compound	symmetry	method	result
6H-perovskite NaBa3Ir2O9	-	DFT-r2SCAN	sodium electric field gradient (Vzz) 0.166 ×10²¹ V/m²; ηQ(Na) 0.00; Na quadrupolar coupling constant CQ (absolute value) 0.417 MHz; position of the highest-frequency peak in the sodium NQR spectrum 0.208 MHz
antiperovskite Mn3PdN	-	DFT-r2SCAN	manganese electric field gradient (Vzz) -6.99 ×10²¹ V/m²; ηQ(Mn) 0.00; Mn quadrupolar coupling constant CQ (absolute value) 55.8 MHz; position of the highest-frequency peak in the manganese NQR spectrum 16.7 MHz; nitrogen electric field gradient (Vzz) -0.53 ×10²¹ V/m²; ηQ(N) 0.00
fergusonite YNbO4	C2/c	DFT-r2SCAN	yttrium electric field gradient (Vzz) 2.82 ×10²¹ V/m²; ηQ(Y) 0.41; niobium electric field gradient (Vzz) -10.0 ×10²¹ V/m²; ηQ(Nb) 0.48; Nb quadrupolar coupling constant CQ (absolute value) 77.6 MHz; position of the highest-frequency peak in the niobium NQR spectrum 12.7 MHz
Ba2SrGaO	P4/mmm	r2SCAN+rVV10	oxygen electric field gradient (Vzz) -0.43 ×10²¹ V/m²; ηQ(O) 0.00; O quadrupolar coupling constant CQ (absolute value) 0.265 MHz; position of the highest-frequency peak in the oxygen NQR spectrum 0.080 MHz
Ca12PdZn6	Im-3, no. 204	DFT-r2SCAN	calcium electric field gradient (Vzz) 1.23 ×10²¹ V/m²; ηQ(Ca) 0.73; Ca quadrupolar coupling constant CQ (absolute value) 1.22 MHz; position of the highest-frequency peak in the calcium NQR spectrum 0.246 MHz; palladium electric field gradient (Vzz) 0.00 ×10²¹ V/m²; zinc electric field gradient (Vzz) 3.13 ×10²¹ V/m²
FeIn2S4	Fd-3m, no. 227	DFT-r2SCAN	sulfur electric field gradient (Vzz) 2.08 ×10²¹ V/m²; ηQ(S) 0.12; S quadrupolar coupling constant CQ (absolute value) 3.50 MHz; position of the highest-frequency peak in the sulfur NQR spectrum 1.75 MHz
NbMnRu2	P4/mmm, no. 123	DFT-r2SCAN	niobium electric field gradient (Vzz) 1.52 ×10²¹ V/m²; ηQ(Nb) 0.10; Nb quadrupolar coupling constant CQ (absolute value) 11.7 MHz; position of the highest-frequency peak in the niobium NQR spectrum 1.95 MHz; manganese electric field gradient (Vzz) 1.01 ×10²¹ V/m²; ηQ(Mn) 0.08
Pd2ZnAl6	C2/m, no. 12	DFT-r2SCAN	palladium electric field gradient (Vzz) 0.97 ×10²¹ V/m²; ηQ(Pd) 0.34; Pd quadrupolar coupling constant CQ (absolute value) 15.5 MHz; position of the highest-frequency peak in the palladium NQR spectrum 4.54 MHz; zinc electric field gradient (Vzz) 1.67 ×10²¹ V/m²; ηQ(Zn) 0.77
KAgPuBr5	C2/c, no. 15	r2SCAN+U	potassium electric field gradient (Vzz) 1.71 ×10²¹ V/m²; ηQ(K) 0.67; K quadrupolar coupling constant CQ (absolute value) 2.49 MHz; position of the highest-frequency peak in the potassium NQR spectrum 1.34 MHz; silver electric field gradient (Vzz) -2.44 ×10²¹ V/m²; ηQ(Ag) 0.88
Tb6NiBr10	P-1, no. 2	r2SCAN+rVV10	nickel electric field gradient (Vzz) -1.23 ×10²¹ V/m²; ηQ(Ni) 0.50; Ni quadrupolar coupling constant CQ (absolute value) 4.82 MHz; position of the highest-frequency peak in the nickel NQR spectrum 2.51 MHz
Zr6Ni16Al7	Fm-3m, no. 225	DFT-r2SCAN	zirconium electric field gradient (Vzz) 5.97 ×10²¹ V/m²; ηQ(Zr) 0.00; Zr quadrupolar coupling constant CQ (absolute value) 25.4 MHz; position of the highest-frequency peak in the zirconium NQR spectrum 7.63 MHz
BaNiIrZn	R3m, no. 160	DFT-r2SCAN	barium electric field gradient (Vzz) -18.9 ×10²¹ V/m²; ηQ(Ba) 0.00; Ba quadrupolar coupling constant CQ (absolute value) 108 MHz; position of the highest-frequency peak in the barium NQR spectrum 53.8 MHz; nickel electric field gradient (Vzz) -5.60 ×10²¹ V/m²; ηQ(Ni) 0.00